First-principles data

When MgZr₄N₆ (space group C2/m) is calculated with r2SCAN meta-GGA, the shear modulus is 115 GPa and the Young's modulus is 288 GPa.
When SnGeO₄ (space group I4₁/a) is calculated with r2SCAN meta-GGA, the shear modulus is 61 GPa and the Young's modulus is 166 GPa.
We ran r2SCAN meta-GGA on NbGe (space group Pnma) and found that its shear modulus is 52 GPa and its Young's modulus is 138 GPa.
When Ti6C5 (space group C2/m) is calculated with r2SCAN meta-GGA, the shear modulus is 173 GPa and the Young's modulus is 408 GPa.
When SrPo4Te3 (space group Pm-3m) is calculated with DFT (PBEsol), the shear modulus is 10 GPa and the Young's modulus is 27 GPa.
When Cs₂Hg₂ZnSiSe₆ (space group C2/c) is calculated with r2SCAN meta-GGA, the shear modulus is 11 GPa and the Young's modulus is 29 GPa.
We ran r2SCAN meta-GGA on CsRb₅BaSi₈O₂₀ (space group P1) and found that its shear modulus is 17 GPa and its Young's modulus is 45 GPa.
When Al₅Se₈ (space group R3̄m) is calculated with r²SCAN+rVV10, the shear modulus is 27 GPa and the Young's modulus is 69 GPa.
When KZn₂Bi₂ (space group I4/mmm) is calculated with r²SCAN+rVV10, the shear modulus is 13 GPa and the Young's modulus is 33 GPa.
When LaAgO₂ (space group R3̄m) is calculated with r2SCAN meta-GGA, the shear modulus is 23 GPa and the Young's modulus is 64 GPa.
When Pb₅Bi₂Te₈ (space group C2/m) is calculated with r²SCAN+rVV10, the shear modulus is 25 GPa and the Young's modulus is 63 GPa.
We ran r²SCAN+U on TiVO₃ (space group R3̄) and found that its shear modulus is 89 GPa and its Young's modulus is 231 GPa.
We ran r2SCAN meta-GGA on Nb₅ReNi₂B₆ (space group Amm2) and found that its shear modulus is 198 GPa and its Young's modulus is 482 GPa.
We ran r²SCAN+U on Li₂FeAuO₄ (space group P2/m) and found that its shear modulus is 44 GPa and its Young's modulus is 115 GPa.
When Zr₂BeGeTe (space group P6̄m2) is calculated with r²SCAN+rVV10, the shear modulus is 85 GPa and the Young's modulus is 205 GPa.
We ran r2SCAN meta-GGA on NaHg₅ (space group Immm) and found that its shear modulus is 4 GPa and its Young's modulus is 12 GPa.
When BeSiSb2 (space group Pna21) is calculated with r2SCAN meta-GGA, the shear modulus is 45 GPa and the Young's modulus is 109 GPa.
When Dy₃GaO₆ (space group Cmc2₁) is calculated with r2SCAN meta-GGA, the shear modulus is 70 GPa and the Young's modulus is 183 GPa.
When TiO₂ (space group C2/m) is calculated with DFT (PBEsol), the shear modulus is 39 GPa and the Young's modulus is 100 GPa. Experimentally, TiO2 (phase not stated) has a shear modulus of 112 GPa (298 K, isotropic average from single-crystal elastic constants). Experimentally, TiO2 (tetragonal) has a Young's modulus of 280 GPa.
We ran r2SCAN meta-GGA on Mg₆GeAsN₂ (space group Fm3̄m) and found that its shear modulus is 52 GPa and its Young's modulus is 132 GPa.
We ran DFT (PBEsol) on Nb₂Zn₃Al₃ (space group Pmmm) and found that its shear modulus is 90 GPa and its Young's modulus is 221 GPa.
When LiCd₅As₃Se (space group Ibca) is calculated with r²SCAN+rVV10, the shear modulus is 18 GPa and the Young's modulus is 49 GPa.
When LuCuO3 (space group P-1) is calculated with r²SCAN+U+rVV10, the shear modulus is 67 GPa and the Young's modulus is 176 GPa.
When 9R-Si (space group R3̄m) is calculated with r2SCAN meta-GGA, the shear modulus is 68 GPa and the Young's modulus is 165 GPa. Experiment gives Si (Fd-3m) a shear modulus of 65 GPa (single crystal, approximate). Experiment gives Si (phase not stated) a Young's modulus of 160 GPa (membrane material).